First-principles data

With DFT-PBEsol, we obtain for ordered Mg$_{0.25}$Zn$_{0.5}$Cd$_{0.25}$O in Pmmm, orthorhombic an enthalpy of formation of -1.6 eV per atom.
With DFT (r2SCAN), we obtain for Si$_{\mathrm{Ge}}$ (7-fold site) in ZrNi$_{2}$Ge$_{3}$ in I4/mmm, tetragonal (on 1 of 12 sublattice sites) a DOS near E$_{F}$ (about ±0.4 eV) of 0.388 states/eV per atom.
Calculations on the (010) CoCu$_{2}$Al$_{4}$ surface in Cm, monoclinic (4.1 Å thick layer) with PBEsol+SOC yield a DOS near E$_{F}$ (about ±0.2 eV) of 0.542 states/eV per atom, a maximum site-projected spin moment of 1.368 μ_B and a largest orbital moment magnitude on any atom of 0.053 μ_B.
With DFT-PBEsol, we obtain for the (10-10) La$_{4}$AsTe$_{3}$ surface in R-3m, rhombohedral (5.1 Å thick layer) a DOS near E$_{F}$ (about ±0.2 eV) of 0.646 states/eV per atom.
With r2SCAN+D3(BJ)+SOC, we obtain for Ti$_{16}$Cu$_{2}$Ag$_{9}$ in C2/m, monoclinic (two solute atoms near each other) a DOS near E$_{F}$ (about ±0.4 eV) of 0.760 states/eV per atom and a pair interaction energy E$_{int}$ (negative values indicate attraction) of 0.030 eV.
Calculations on Se substituting for Sn in Cu2SnTe3 in Cm (1 in 5) with SOGGA (remark: doubtful: it includes the strain energy of another functional's geometry) yield a substitution energy E$_{sub}$ of 1.2 eV.
Calculations on the (010) Cs$_{2}$SrZn$_{2}$S$_{4}$ surface in C2/m, monoclinic (8.1 Å thick layer) with DFT-PBEsol yield a surface energy σ of 0.5 J m-2.
With DFT-PBEsol, we obtain for Cs$_{4}$H$_{2}$FBr in Pmmm, orthorhombic (remark: doubtful: the cell and its end members may not have kept one structure) a mixing enthalpy with respect to Pmmm Cs$_{4}$H$_{3}$Br and Pmmm Cs$_{4}$F$_{3}$Br of -9.863 meV/atom.